Computed values

r²SCAN+rVV10 gives CoCp(CO)2 adsorbed on fluorinated bixbyite Y2O3(111), with 3.1 bridging F per nm² (coverage 0.52 per nm², intact) (remark: not checked against measurements) an adsorption energy (negative if bound) of -1.28 eV.
RPBE//rev-vdW-DF2 predicts that the Cl adatom on F-precovered, Si-terminated Mo3Si(110) (17.7 F/nm²) (cell cross-section 1.35 nm^2) (remark: the same calculation in rev-vdW-DF2 missed its lab check on clean surfaces; the surface itself rearranges; the layer rearranges into a higher form than its reference, and a lower one may exist) has an adsorption energy E_ads (negative = bound) of -1.66 eV and a ΔΔE_ads vs. clean surface (positive = weaker binding) of 1.21 eV.
r²SCAN+rVV10//rev-vdW-DF2 gives H2 adsorbed on the Al-terminated (100) face of RuAl after preadsorption of 7.4 CH3 species per nm² (cell cross-section 1.07 nm^2) (remark: the same calculation in rev-vdW-DF2 missed its lab check on clean surfaces; a stray imaginary mode, so a lower structure may lie near) an adsorption energy E_ads (negative = bound) of -0.04 eV and a ΔΔE_ads vs. clean surface (positive = weaker binding) of 0.01 eV.
rev-vdW-DF2//r²SCAN+rVV10 predicts that pyridine adsorbed on β-Si3N4(10-10) with 4.5 NH2 and 4.5 NH per nm² (intact molecule, surface coverage 0.76 nm^-2) (remark: not checked against measurements) has an adsorption energy (negative if bound) of -0.55 eV.